Calculations on AgRuRh₂Co₂ [Pmm2, #25] (1:1 superlattice) with DFT (PBEsol) yield a crystal density of 11.20 g/cm^3, a mean nearest-neighbor separation of 2.545 angstrom, a unit-cell edge length a of 2.655 angstrom, a b-axis length of 3.677 angstrom, a c of 8.086 angstrom and a mean nearest-neighbour (NN) distance of ruthenium for a coordination number of 12 of 2.696 angstrom.